Computed values

- MgS<sub>2</sub> [Pa-3, cubic], (0 0 1) surface, slab thickness = 12.1 Å: HSE06 calculated lowest direct band-gap energy E<sub>dir</sub> 3.799 eV
- W<sub>2</sub>Ga<sub>2</sub>Al<sub>7</sub> [C2/m, monoclinic], (0 1 0) surface, slab thickness = 4.1 Å: HISS+SOC electronic density of states near the Fermi level (within about 0.2 eV) 0.750 states/eV per atom